First-principles data

Na3TaO4 [I-42m] | DFT (PBEsol) | computed minimum direct band gap: 3.952 eV